1. non-crystalline In-Zn oxide of metal composition In:Zn = 1:1, O atom (neighbours Zn at 1.92 Å (which has 4 O), Zn at 2.01 Å (4 O), In at 2.22 Å (5 O), In at 2.27 Å (6 O)), defect-free, quenched sample 7, 1 eV broadening, energy scale calibrated to ZnO's measured peak: r²SCAN with half a core hole (remark: not checked against measurements; a learned potential made the glass) peak cross-section of the O K-edge absorption (1st of 3 peaks) 0.82 Mb, peak cross-section of the O K-edge absorption (2nd of 3 peaks) 1.24 Mb, peak cross-section of the O K-edge absorption (3rd of 3 peaks) 0.66 Mb
2. product complex formed when Zr(N(CH3)2)4 is protonolyzed by CH3OH in the gas phase to Zr(N(CH3)2)3(CH3O) and HN(CH3)2, singlet: ωB97X-D3(BJ) Zr-N distance (bond that the reaction breaks) 2.51 Å, Zr-N Mayer bond order (bond that the reaction breaks) 0.26, H-O distance (bond that the reaction breaks) 2.82 Å, H-O Mayer bond order (bond that the reaction breaks) 0.00, Zr-O distance (bond that the reaction forms) 1.99 Å, Zr-O Mayer bond order (bond that the reaction forms) 0.87
3. non-crystalline Ga-Zn oxide of metal composition Ga:Zn = 5:1, Ga atom (with a share of the trapped electrons; neighbours O at 1.90, 1.94 and 1.95 Å; H at 2.07 Å; nearest metal Ga at 2.57 Å; 1.61 Å from the defect) at an O vacancy holding one H (charge -1; as H on metal; the missing O was bonded to 3 Ga; nearest metals Ga at 1.6 Å, Ga at 1.7 Å, Ga at 2.2 Å, Ga at 3.2 Å and Ga at 3.3 Å): r2SCAN (remark: a learned potential made the glass; metals trap two of the electrons) gain of s electrons in the atom's sphere (relative to the same atom without the defect) 0.09
4. breaking of the Ti–O bond in the TiO2 model compound Ti(OH)3-OTi(OH)3 by ethanoic acid under aqueous conditions, 3 further explicit waters, etchant at 1 mol/L, a path on which the metal first binds the new group: r²SCAN-D4/SMD//B3LYP-D4 (remark: this method missed its lab check; includes the metal's uptake of water; the metal may hold too few waters; forms with a further bridge, which can be much lower, were left out) Gibbs energy of the reactant complex relative to the separated reactants (25 °C) -13.3 kJ/mol, Gibbs energy of the first transition state relative to the separated reactants (Ti-O forms, 25 °C) -2.6 kJ/mol, Gibbs energy of the first intermediate relative to the separated reactants (with the bond whole and a new group other than water on the metal, 25 °C) -23.1 kJ/mol, Gibbs energy of the second transition state relative to the separated reactants (H transfer, 25 °C) -7.7 kJ/mol, Gibbs energy of the second intermediate relative to the separated reactants (with the bond whole and a new group other than water on the metal, 25 °C) -9.7 kJ/mol, Gibbs energy of the product complex relative to the separated reactants (25 °C) 20.8 kJ/mol
5. amorphous multicomponent oxide with In, Ga and Zn cations in a mole ratio of 2:3:1, O atom (bonded to 1 In, 1 Ga and 1 Zn; to 1 In, 2 Ga and 1 Zn without the defect; 2.88 Å from the defect) at interstitial H (charge -1; as a hydroxyl; nearest metals Ga at 2.4 Å, Ga at 2.8 Å, Zn at 2.8 Å, In at 2.9 Å and In at 3.1 Å): LAK on r²SCAN geometries (remark: such values missed their lab check; a learned potential made the glass; it may ionize in a larger cell; metals trap two of the electrons, and in HSE06 such forms are almost never as stable as charge +1; includes a lasting rearrangement of the glass) quadrupole coupling C_Q of ¹⁷O 5.01 MHz
6. beta-silicon nitride, Hf–Si defect pair (HfSi–SiN), charge -2, spin 1/2, on the N site with 3 Si at a mean 1.74 Å, about C1 symmetry, nucleus: N with 3 Si at 1.70 to 1.83 Å, 2.73 Å from the atom with the most spin: HSE06 net p spin on the atom (in its PAW sphere) 0.015 electrons
7. 1.4×10²¹ cm⁻³ Be-doped InAlP2 (P-4m2 host, Al-site dopant fraction 12.5%), ordered alloy, periodic array of neutral dopants, at the undoped r2SCAN lattice, no spin-orbit coupling: HSE06 on r²SCAN geometries (remark: not checked against measurements) number of free holes per dopant 1, calculated band gap of the undoped host 2.266 eV
8. Ga solute atom at the Σ3 (112) symmetric tilt grain boundary about [1-10] in fcc Cu, one solute atom per 0.63 nm²: PBEsol (remark: only its sign in r2SCAN was checked against measurements) Rice-Wang change in the work of separation per solute atom (negative if embrittling) (solute at its most stable site on either fracture surface) -0.40 eV
9. SiHI2 adsorbed on Ru/Si-terminated CsCl-type RuSi(110) precovered with 12.3 O per nm², 0.97 nm² cell: RPBE//rev-vdW-DF2 (remark: the same calculation in rev-vdW-DF2 missed its lab check on clean surfaces; the surface itself rearranges; the layer rearranges into a lower form than its reference; the search may have missed a lower arrangement of the layer; may include a further rebuilding of the surface) formation energy (against HI(g), SiH4(g) and H2(g)) -0.33 eV, change in adsorption energy from the clean surface (positive if weaker) 1.82 eV
10. gas-phase dissociative ionization e⁻ + GaMe3(NHMe2) → GaMe3 + HNMe2⁺ + 2 e⁻: CCSD(T)//ωB97X-D3(BJ) (remark: not checked against measurements) thermochemical threshold energy at 0 K 9.23 eV
11. α-cristobalite SiO2(101) slab bearing 4.9 single silanols (≡Si-OH) per square nanometer of surface, those unreacted O-H bonds that were held in place (7 per cell) around the step O-MoCl4* + H2O + H2O → O-MoCl3(OH)* + HCl + H2O (earlier: MoCl5 binds at O-H and loses Cl as HCl), 1.6 nm² cell: finite-field PBEsol (remark: not checked against measurements; each bond is taken as a local mode) summed infrared intensity of their stretches (before the step, field normal to the surface) 323 km/mol
12. Ga at the hcp Ru Σ7 (21-30)[0001] symmetric tilt GB, one solute atom per 0.61 nm²: r2SCAN (remark: not checked against measurements; the host has moments that may be an artifact) free-surface segregation energy from a substitutional site in bulk Ru (negative if bound) (solute at its most stable site on either fracture surface) -1.96 eV